Calculations on Ti2Pt2GeC (space group R3m) with DFT-LDA (remark: doubtful: the cell is unstable against strain in DFT) yield an elastic constant C11 of 258.1 GPa, an elastic constant C12 of 158.7 GPa, an elastic constant C13 of 139.7 GPa, an elastic constant C33 of 286.3 GPa and an elastic constant C44 of 3.63 GPa. With MACE-MPA-0 (machine-learned potential), we obtain for AlZrCN (space group R3m) an elastic constant C11 of 379.3 GPa, an elastic constant C12 of 193.1 GPa, an elastic constant C13 of 85.07 GPa, an elastic constant C33 of 421.3 GPa and an elastic constant C44 of 8.37 GPa. With DFT (PBEsol), we obtain for BaAgZn6 (space group P4/mmm) an elastic constant C11 of 97.96 GPa, an elastic constant C12 of 22.61 GPa, an elastic constant C13 of 51.08 GPa, an elastic constant C33 of 78.65 GPa and an elastic constant C44 of -14.79 GPa. With DFT (PBEsol), we obtain for CsClF2 (space group R-3m) an elastic constant C11 of 20.56 GPa, an elastic constant C12 of 13.12 GPa, an elastic constant C13 of 10.50 GPa, an elastic constant C33 of 12.55 GPa and an elastic constant C44 of -1.38 GPa. With PET-MAD-S 1.6 (machine-learned potential), we obtain for La3O4Cl (space group P4/mmm) (remark: doubtful: the cell is unstable against strain in DFT) an elastic constant C11 of 133.4 GPa, an elastic constant C12 of 50.24 GPa, an elastic constant C13 of 24.20 GPa, an elastic constant C33 of 85.65 GPa and an elastic constant C44 of 0.24 GPa. With SevenNet-0 (machine-learned potential), we obtain for YRhAgZn (space group F-43m) an elastic constant C11 of 90.40 GPa, an elastic constant C12 of 94.71 GPa and an elastic constant C44 of 4.41 GPa. With DFT (PBEsol), we obtain for Sr2BaBN3 (space group P4/mmm) (remark: doubtful: the cell is unstable against strain in DFT) an elastic constant C11 of 116.5 GPa, an elastic constant C12 of 39.55 GPa, an elastic constant C13 of 35.42 GPa, an elastic constant C33 of 156.8 GPa and an elastic constant C44 of -5.44 GPa. With MACE-MPA-0 (machine-learned potential), we obtain for RuZnGaAl (space group F-43m) (remark: doubtful: the cell is unstable against strain in DFT) an elastic constant C11 of 60.95 GPa, an elastic constant C12 of 146.0 GPa and an elastic constant C44 of 49.39 GPa.